Computed values

Calculations on the (110) face of cobalt ditelluride (CoTe₂) in C2/m (film 10.0 angstroms in thickness) with r²SCAN yield a work function of 4.90 eV.

With r2SCAN+rVV10, we obtain for the (11-20) face of LaRuCo₂ in R3m (film 6.2 angstroms in thickness) a work function of 3.62 eV.

Calculations on the (100) face of IrPd₂Zn₅ in I4/mmm (film 7.8 angstroms in thickness) with r²SCAN yield a work function of 4.47 eV.

With GGA-PBEsol, we obtain for the (110) face of Mo₅Ir₄Rh in P4/mmm (film 3.9 angstroms in thickness) a work function of 4.63 eV.

Calculations on the (110) surface of MgRh2Al in P4/mmm (6.4 Å film) with r2SCAN+SOC yield a work function of 4.46 eV.

With HSE, we obtain for the (10-10) face of Ca₃Mg₃In₂Ga in P-62m (film 6.9 angstroms in thickness) a work function of 2.95 eV.

With HSE03, we obtain for the (11-20) surface of PdNiIn2Bi in P3m1 (8.9 Å film) a work function of 4.26 eV.

With GGA-PBEsol, we obtain for the (110) face of In₂GeSTe₂ in I4mm (film 11.8 angstroms in thickness) a work function of 4.23 eV.

Calculations on the (001) face of Mg₅Pd₆Sn in P2/m (film 13.2 angstroms in thickness) with r2SCAN+rVV10 yield a work function of 4.24 eV.

With GGA-PBEsol, we obtain for the (110) face of Ti₃MoSi₄ in Cmc2₁ (film 11.7 angstroms in thickness) a work function of 4.60 eV.

Calculations on a sheet of GeSeTe in P21/m (2 layers) with rVV10 yield a work function of 4.81 eV.

With HISS, we obtain for the (100) face of BaMgGa₃ in I-4m2 (film 6.8 angstroms in thickness) a work function of 3.61 eV.

With MS0, we obtain for the (10-10) face of ordered Ba₀.₅Sr₀.₅ in P-3m1 (film 7.4 angstroms in thickness) a work function of 2.36 eV.

Calculations on the (010) surface of Si3C2Ge in Cm (4.7 Å film) with GGA-PBEsol yield a work function of 4.71 eV.

With GGA-PBEsol, we obtain for the (100) face of MgAg₈In₂ in C2/m (film 21.5 angstroms in thickness) a work function of 4.17 eV.

Calculations on the (0001) face of MgGa₂ in P6₃/mmc (film 13.6 angstroms in thickness) with GGA-PBEsol yield a work function of 4.47 eV.

With r²SCAN, we obtain for the (010) face of Li₃OsO₄ in C2/m (film 7.2 angstroms in thickness) (remark: not the ground state) a work function of 4.93 eV.

With r2SCAN+D3(BJ)-ATM, we obtain for the (10-10) surface of Sc4Ag2InAl in R-3m (7.0 Å film) a work function of 3.62 eV.

Calculations on the (100) face of YTe₂ in P4/nmm (film 6.6 angstroms in thickness) with HSE yield a work function of 5.06 eV.

With GGA-PBEsol, we obtain for the (100) surface of InAu2Sb in Pmmn (4.4 Å film) a work function of 4.32 eV.

With GGA-PBEsol, we obtain for the (100) face of SrLa₄Pt₄ in I4/m (film 9.5 angstroms in thickness) a work function of 3.06 eV.

With AM05, we obtain for the (100) face of HfCuSiAs in P4/nmm (film 7.2 angstroms in thickness) a work function of 4.42 eV.

With r²SCAN, we obtain for the (100) face of YScSi in I4/mmm (film 4.2 angstroms in thickness) a work function of 3.10 eV.

With HSE12s, we obtain for the (110) face of YZr₂Ga in Cmcm (film 8.3 angstroms in thickness) a work function of 3.10 eV.

Calculations on the (001) face of YRh₄Ge₂ in P4₂/mnm (film 3.8 angstroms in thickness) with GGA-PBEsol yield a work function of 4.52 eV.

Calculations on the (110) surface of Y2Cu2Ga in Cmmm (11.6 Å film) with vdW-DF yield a work function of 2.46 eV.

Calculations on a 2D slab of W₂ReS₅Se in Cm (2 layers thick) with LDA (remark: doubtful) yield a work function of 4.57 eV.

With r²SCAN, we obtain for the (100) face of Sc₂Pt₂Ga in Immm (film 6.3 angstroms in thickness) a work function of 4.06 eV.

With GGA-PBEsol, we obtain for the (100) surface of Ta2MoGa2 in P4/mbm (10.0 Å film) a work function of 4.49 eV.

Calculations on a (110) thin film of Ir₄Zn₅ (thickness ≈ 11 Å, indexed as {100} in the underlying cubic cell) with r²SCAN yield a work function of 5.09 eV.

With v2-sregTM, we obtain for a (001) thin film of thorium monocarbide (ThC) (thickness ~8 Å, Y replacing the outermost Th atoms) a work function of 2.63 eV.

With GGA-PBEsol, we obtain for the (11-20) face of HfZrBiSb in P-3m1 (film 4.1 angstroms in thickness) (remark: doubtful) a work function of 4.48 eV.